Computed values

When an isolated 1.25 nm thick (101) slab of IrSi (Pnma) (18 atomic layers, both faces Ir-terminated and cut 0.21 Å above the next Si layer, 300 K, current along [10-1]) is calculated with PBEsol on rescaled r²SCAN geometries (remark: not checked against measurements; functionals differ widely on its moments), the ballistic conductance per unit width G/W is 4.25 G₀/nm, the Sharvin conductance per unit cross section GSh/A is 0.265 ×10¹⁵ S/m², the (G_bal/A)/(G_bal/A)_bulk is 0.976 and the σ/σ_bulk in the constant relaxation time approximation with τ = τ_bulk is 0.793.